Computed values

tetragonal Co₅PbGe [P4/mmm] by DFT (PBEsol) → D_calc 10.47 g/cm³, ⟨dNN⟩ 2.409 angstrom, lattice constant a 3.847 angstrom, c-axis lattice parameter 6.158 angstrom, mean first-shell distance ⟨R⟩ for the Co site 2.520 angstrom
MoPtSe2Te2 [P-3m1] by r²SCAN+rVV10 → D_calc 8.146 g/cm³, ⟨dNN⟩ 2.623 angstrom, lattice constant a 3.640 angstrom, c-axis lattice parameter 12.51 angstrom, ⟨d⟩ from the Mo site to its 6 NNs 2.747 angstrom
trigonal Cu₃Nb₂S₈ [P-3m1] by r²SCAN+D3(BJ) → D_calc 3.777 g/cm³, ⟨dNN⟩ 2.300 angstrom, lattice constant a 7.267 angstrom, c-axis lattice parameter 6.085 angstrom, ⟨d⟩ from the Cu site to its 4 NNs 2.412 angstrom
cubic NpSb [Fm-3m] by DFT (PBEsol) → D_calc 10.41 g/cm³, ⟨dNN⟩ 3.059 angstrom, lattice constant a 6.117 angstrom, ⟨d⟩ from the Sb site to its 6 NNs 3.059 angstrom [measured: a = 6.252 Å (NaCl type)]
rhombohedral Na₂PdI₆ [R-3] by rev-vdW-DF2 → D_calc 4.867 g/cm³, ⟨dNN⟩ 2.830 angstrom, lattice constant a 7.622 angstrom, c-axis lattice parameter 18.59 angstrom, mean first-shell distance ⟨R⟩ for the I site 2.729 angstrom
trigonal SrMnF₆ [P312] by DFT (PBEsol) → D_calc 3.493 g/cm³, ⟨dNN⟩ 1.888 angstrom, lattice constant a 5.300 angstrom, c-axis lattice parameter 5.013 angstrom, ⟨d⟩ from the Sr site to its 6 NNs 2.417 angstrom [measured: SrMnF6 (BaGeF6 type, R-3m): density 4.43 g/cm³ (powder, X-ray density)]
monoclinic Mn₆S₄SeTe [Cm] by DFT (r2SCAN) (remark: not the ground state) → D_calc 3.753 g/cm³, ⟨dNN⟩ 2.474 angstrom, lattice constant a 21.33 angstrom, lattice parameter b 4.110 angstrom, c-axis lattice parameter 7.105 angstrom, angle between the a and c axes of the conventional cell 109.3 °
BaIn6Al2 [P4/mmm] by DFT (r2SCAN) → D_calc 6.091 g/cm³, ⟨dNN⟩ 3.020 angstrom